With HISS, we obtain for the (010) surface of Pd2Ni [Immm] (9.2 Å film) a work function of 4.7 eV.
Calculations on the (100) face of HfAu4Ga [#65] (9.8 Å slab) with HSE12s yield a work function of 4.9 eV.
With PBEsol, we obtain for the (110) face of ScVFe2 [#123] (4.1 Å slab) (remark: doubtful) a work function of 3.9 eV.
With mBEEF, we obtain for the (001) surface of Pd5Se2 [C2/c] (8.2 Å film) a work function of 5.0 eV.
With HSEsol, we obtain for a (110)-cut slab of Fe4Ge (thickness ~9 Å, Co replacing the outermost Fe atoms) (remark: doubtful) a work function of 4.1 eV.
With r²SCAN, we obtain for the (110) face of WCo5Al4 [#123] (7.8 Å slab) a work function of 4.8 eV.
With r²SCAN, we obtain for the (010) face of Hf2TaNbO8 [#35] (10.2 Å slab) (remark: doubtful: a label or description may not fit the structure that was computed) a work function of 3.4 eV.
Calculations on the (001) face of BaPt4Si4 [#87] (9.2 Å slab) with MS0 yield a work function of 4.0 eV.
Calculations on the (10-10) face of VIrGa [#189] (6.2 Å slab) with HISS (remark: doubtful: the cells may be in different spin or electronic states, so their differences needn't come from the stated change) yield a work function of 4.3 eV.
Calculations on the (110) face of Ni3Cu7 [#12] (10.2 Å slab) with BEEF-vdW yield a work function of 4.8 eV.
With r²SCAN, we obtain for the (100) face of Zr4NiCu [#97] (13.1 Å slab) a work function of 3.1 eV.
With HSE06, we obtain for the (110) face of Y3ScIr4 [#123] (4.6 Å slab) (remark: doubtful) a work function of 3.5 eV.
With HSEsol, we obtain for the (010) face of TiV6Mo5 [#65] (12.9 Å slab) a work function of 4.9 eV.
With HSE06, we obtain for the (110) face of Ta5W [#123] (4.6 Å slab) a work function of 4.7 eV.
With r²SCAN, we obtain for the (001) face of Ni8Te [#139] (5.4 Å slab) a work function of 4.8 eV.
With r2SCAN+SOC, we obtain for the (001) face of FeB-type ZrGe (5.4 Å slab) a work function of 4.0 eV.